Calculated properties

Calculations on Lu(Nb) (12-fold site) in Nb5Se4 (space group #87) (1 out of 15) with r2SCAN+SOC yield a density of electronic states g(E) within roughly 0.4 eV on either side of the Fermi level of 0.548 states/eV per atom.

Calculations on V3WCr (space group C2/m) with PET-OMat-S (machine-learned potential) yield a wavenumber of the lowest-lying optical phonon at the Brillouin zone centre (negative if imaginary) of 94.06 1/cm.

Calculations on neutral Nb(Se) in Nb4InTe4Se4 (space group #216) (simulation box of 52 atoms) with DFT-r2SCAN yield a mean outward relaxation of the nearest neighbours around the defect of -0.174 Å and a maximum change in position of a host atom of 0.190 Å.

Calculations on the CsTlF2(010) surface (space group #12) (8.3 Å thick layer) with HSE12s yield a calculated VBM–CBM gap of 4.86 eV.

Calculations on AuAg6In2 (space group C2/m) with DFT (LDA) (remark: doubtful: it includes the strain energy of another functional's geometry) yield a formation enthalpy of -0.06 eV/atom.

Calculations on neutral V(Pd) in Hf3Pd4Ge2Si2 (space group #12) (simulation box of 33 atoms) with DFT-HSE06 yield a density of electronic states g(E) within roughly 0.4 eV on either side of the Fermi level of 0.245 states/eV per atom.

With DFT-r2SCAN, we obtain for the (110) surface of CrCo4 (space group I4/m) (7.7 Å film) (remark: doubtful) a γ_surf of 3.02 J m⁻².

With DFT-r2SCAN, we obtain for Cd2Ir2Al3Sn (space group #8) an average distance from Sn to its 12 nearest neighbors of 3.058 Å and an average distance from Al to its 12 nearest neighbors of 2.944 Å.

Calculations on Ga2Al3P5 (space group Cm) with DFT-HSE06 yield a calculated largest energy gap near the Fermi level of 2.186 eV and a calculated energy of the lowest unoccupied state relative to the highest occupied state of 2.186 eV.

Calculations on Au(Ag) (site 2 of 5) in SrLaAg10 (space group #47) (1 out of 20) with WC (remark: doubtful: it includes the strain energy of another functional's geometry) yield a substitutional energy of -0.41 eV.

With DFT-r2SCAN, we obtain for the ZrNiGe(010) surface (space group #62) (7.7 Å thick layer) a γ_surf of 2.24 J m⁻².

Calculations on the HfSnS3Se(110) surface (space group #44) (10.4 Å thick layer) with DFT (LDA) (remark: doubtful: it includes the strain energy of another functional's geometry) yield a γ_surf of 0.54 J m⁻².

With N12, we obtain for KIBr2 (space group #166) (remark: doubtful) a direction-averaged hole mass mh (harmonic mean) of 2.267 m_e.

Calculations on a sheet of Pb4S2TeSe with DFT-PBEsol yield a CBM effective mass of 0.16 m_e.

With DFT-r2SCAN, we obtain for the NbWMo2(100) surface (space group #71) (7.9 Å thick layer) a γ_surf of 3.62 J m⁻².

Calculations on neutral V(Ti) (next to 1 F and 5 O) in Pb2Ti4O9F2 (space group #12) (simulation box of 34 atoms) with r2SCAN+rVV10 yield a total magnetization of the cell of 2 μ_B and a maximum local spin moment of 0.778 μ_B.

With mTASK, we obtain for a sheet of indium(III) chloride (InCl3) an electron affinity χ of 3.05 eV.

With DFT (LDA), we obtain for Rh(Co) in MgTaRuCo (space group #216) (1 out of 8) (remark: doubtful: it includes the strain energy of another functional's geometry) a substitutional energy of -0.88 eV.

Calculations on Mn3FeSi4 (space group #146) with DFT (LDA) yield a density of electronic states g(E) within roughly 0.4 eV on either side of the Fermi level of 0.979 states/eV per atom, a spin polarisation near the Fermi level of -12.09 % and a maximum local spin moment of 0.670 μ_B.

With DFT-HSE06, we obtain for the V4NiGa(010) surface (space group #65) (12.4 Å thick layer) a density of electronic states g(E) within roughly 0.2 eV on either side of the Fermi level of 0.706 states/eV per atom.

Calculations on the (100) surface of La3Ni (space group Pnma) (10.5 Å film) with AM05 yield a workfunction of 2.07 eV.

With DFT-PBEsol, we obtain for N(O) (site 1 of 4) in La2TaNbO8 (space group #5) (1 out of 16) a total magnetization of the cell of 1 μ_B.

With PET-OMat-S (machine-learned potential), we obtain for Hg substituting for Ga (site 3 of 4) in Ga4Al3N5P2 (space group Cm) (1 in 8) a substitutional energy of 3.29 eV.

Calculations on NbMoPt4 (space group #47) with DFT-PBEsol yield a V/N of 15.2 Å3/atom.

With r2SCAN+SOC, we obtain for Ta2Re3W2 (space group Cm) (remark: doubtful: it includes the strain energy of another functional's geometry) a formation energy referenced to the C2/m phases of Ta2W5 and Ta2Re5 of -59.36 meV/atom.

Calculations on PtTeCl2 (space group #2) with r2SCAN+rVV10 (remark: doubtful: two programs disagree under rev-vdW-DF2) yield a direction-averaged hole mass mh (harmonic mean) of 1.291 m_e.

With PET-OMat-S (machine-learned potential), we obtain for Ge(Al) in CoAl2S4 (space group #141) (1 out of 8) (remark: not the ground state) a substitutional energy of 2.04 eV.

Calculations on neutral V(Sr) (site 4 of 4) in Sr7In3O2 (space group #10) (24-atom supercell, referenced to the pure elements) with DFT (LDA) yield a defect formation energy of 1.79 eV.

Calculations on NbMnPd14 (space group #123) with DFT-PBEsol yield a density of electronic states g(E) within roughly 0.4 eV on either side of the Fermi level of 1.045 states/eV per atom, a spin polarisation near the Fermi level of 0.75 % and a maximum local spin moment of 3.850 μ_B.

With r2SCAN+D3(BJ)-ATM, we obtain for the wolframite-type magnesium molybdate(010) surface (11.4 Å thick layer) a VBM depth below vacuum of 7.16 eV.

With PET-MAD-S 1.6 (machine-learned potential), we obtain for neutral Ag(i) in Ag2CdSnS4 (space group #6) (32-atom supercell, referenced to the pure elements) a defect formation energy of 0.56 eV.

Calculations on a neutral Te-on-Pb antisite in PbCdSeTe (space group R3m) (28-atom cell, from the pure elements) with MS1 (remark: doubtful: it includes the strain energy of another functional's geometry) yield a defect formation energy of 2.56 eV.